{"formula": "Sr2Pd5Ga3", "sg": "Ibam, no. 72", "xc": "r2SCAN meta-GGA", "color coordinate L*": 82, "a*": 1, "color parameter b*": 11, "CIELAB chroma": 11}
{"formula": "Zr8Cu3Ag", "sg": "P4/mmm, no. 123", "xc": "r2SCAN meta-GGA", "color coordinate L*": 81, "a*": -1, "color parameter b*": -5, "CIELAB chroma": 5}
{"formula": "LaYRh2Ga2", "sg": "P-3m1", "xc": "r2SCAN meta-GGA", "color coordinate L*": 78, "a*": 1, "color parameter b*": 2, "CIELAB chroma": 2}
{"formula": "Ba2Pt2Sn", "sg": "Immm, no. 71", "xc": "r2SCAN meta-GGA", "color coordinate L*": 77, "a*": 0.00, "color parameter b*": 5, "CIELAB chroma": 5}
{"formula": "CsTl2TeSe", "sg": "P21/m, no. 11", "xc": "r²SCAN+rVV10", "color coordinate L*": 59, "a*": 3, "color parameter b*": -3, "CIELAB chroma": 4}
{"formula": "YAu2Sb", "sg": "R3m, no. 160", "xc": "r2SCAN meta-GGA", "color coordinate L*": 78, "a*": -2, "color parameter b*": 4, "CIELAB chroma": 5}
{"formula": "Zr2PdSb3", "sg": "P-4m2, no. 115", "xc": "r2SCAN meta-GGA", "color coordinate L*": 73, "a*": 4, "color parameter b*": 1, "CIELAB chroma": 4}
{"formula": "Zr2Ni2In", "sg": "P4/mbm, no. 127", "xc": "r2SCAN meta-GGA", "color coordinate L*": 78, "a*": -1, "color parameter b*": 1, "CIELAB chroma": 2}
{"formula": "Ti8C5", "sg": "R-3m", "xc": "r2SCAN meta-GGA", "color coordinate L*": 71, "a*": 0.00, "color parameter b*": 1, "CIELAB chroma": 1}
{"formula": "Y4ScMg", "sg": "P4/mmm", "xc": "r2SCAN meta-GGA", "color coordinate L*": 76, "a*": 2, "color parameter b*": -3, "CIELAB chroma": 3}
{"formula": "Pd7Bi2SbAs2", "sg": "I4/mmm, no. 139", "xc": "r2SCAN meta-GGA", "color coordinate L*": 85, "a*": -1, "color parameter b*": 3, "CIELAB chroma": 3}
{"formula": "Nb5Pt4Au", "sg": "P4/mmm, no. 123", "xc": "r2SCAN meta-GGA", "color coordinate L*": 83, "a*": 0.00, "color parameter b*": 6, "CIELAB chroma": 6}
{"formula": "VCrFeSi", "sg": "F-43m, no. 216", "xc": "r2SCAN meta-GGA", "color coordinate L*": 82, "a*": -3, "color parameter b*": -1, "CIELAB chroma": 3}
{"formula": "LaB2C", "sg": "R-3m, no. 166", "xc": "r2SCAN meta-GGA", "color coordinate L*": 69, "a*": 0.00, "color parameter b*": 4, "CIELAB chroma": 4}
{"formula": "PdPtZn", "sg": "I4mm, no. 107", "xc": "r2SCAN meta-GGA", "color coordinate L*": 82, "a*": 1, "color parameter b*": 5, "CIELAB chroma": 5}
{"formula": "MnBe12", "sg": "I4/mmm, no. 139", "xc": "r2SCAN meta-GGA", "color coordinate L*": 74, "a*": 1, "color parameter b*": -2, "CIELAB chroma": 3}
{"formula": "La2Mg3Ag4", "sg": "Cmce", "xc": "r2SCAN meta-GGA", "color coordinate L*": 85, "a*": 1, "color parameter b*": 7, "CIELAB chroma": 7}
{"formula": "CaLaPdGa", "sg": "F-43m, no. 216", "xc": "r2SCAN meta-GGA", "color coordinate L*": 76, "a*": -9, "color parameter b*": -1, "CIELAB chroma": 9}
{"formula": "CuAu2Ga2", "sg": "Cmc21, no. 36", "xc": "r2SCAN meta-GGA", "color coordinate L*": 85, "a*": 2, "color parameter b*": 1, "CIELAB chroma": 2}
{"formula": "Ba7Bi2AsO2", "sg": "I4/mmm, no. 139", "xc": "r²SCAN+rVV10", "color coordinate L*": 63, "a*": -4, "color parameter b*": -1, "CIELAB chroma": 4}
{"formula": "Ta2Nb6W", "sg": "P-1", "xc": "r2SCAN meta-GGA", "color coordinate L*": 78, "a*": 1, "color parameter b*": -1, "CIELAB chroma": 2}
{"formula": "rock-salt TmAs", "xc": "r2SCAN meta-GGA", "color coordinate L*": 67, "a*": 1, "color parameter b*": 2, "CIELAB chroma": 2}
{"formula": "Y3Cu2Au4", "sg": "C2/m, no. 12", "xc": "r2SCAN meta-GGA", "color coordinate L*": 84, "a*": -3, "color parameter b*": 25, "CIELAB chroma": 25}
{"formula": "Zr3Cu4Zn4", "sg": "Immm, no. 71", "xc": "r2SCAN meta-GGA", "color coordinate L*": 81, "a*": 2, "color parameter b*": 7, "CIELAB chroma": 7}
{"formula": "Ca2Pd3ZnAs4", "sg": "P-4m2, no. 115", "xc": "r2SCAN meta-GGA", "color coordinate L*": 67, "a*": 5, "color parameter b*": 3, "CIELAB chroma": 6}
{"formula": "Ir2HfSi", "sg": "Cmcm, no. 63", "xc": "r2SCAN meta-GGA", "color coordinate L*": 75, "a*": -5, "color parameter b*": 1, "CIELAB chroma": 5}
{"formula": "Ba2Pt6ZnAs", "sg": "C2/m", "xc": "r2SCAN meta-GGA", "color coordinate L*": 77, "a*": 0.00, "color parameter b*": 0.00, "CIELAB chroma": 0.00}
{"formula": "La2RhSn3", "sg": "Cm, no. 8", "xc": "r2SCAN meta-GGA", "color coordinate L*": 77, "a*": 3, "color parameter b*": 2, "CIELAB chroma": 3}
{"formula": "ordered Ba0.5Ca0.5PdP", "sg": "P-3m1, no. 164", "xc": "r2SCAN meta-GGA", "color coordinate L*": 70, "a*": 14, "color parameter b*": 1, "CIELAB chroma": 14}
{"formula": "Mn3Pd4Al", "sg": "I4/mmm, no. 139", "xc": "r2SCAN meta-GGA", "color coordinate L*": 79, "a*": -1, "color parameter b*": 0.00, "CIELAB chroma": 1}
{"formula": "Sr2NiZn3Ga4", "sg": "P-4m2, no. 115", "xc": "r2SCAN meta-GGA", "color coordinate L*": 80, "a*": 7, "color parameter b*": 3, "CIELAB chroma": 7}
{"formula": "Ti3CSe", "sg": "Cmcm, no. 63", "xc": "r2SCAN meta-GGA", "color coordinate L*": 76, "a*": 3, "color parameter b*": 6, "CIELAB chroma": 7}